First-principles data

At the r2SCAN+U+rVV10 level, InCrSbF6 [P1] shows a mean atoms-in-molecules (AIM) basin volume for In of 25.8 Å³, a mean atoms-in-molecules (AIM) basin volume for Cr of 12.7 Å³, a mean atoms-in-molecules (AIM) basin volume for Sb of 17.9 Å³ and a mean atoms-in-molecules (AIM) basin volume for F of 14.5 Å³.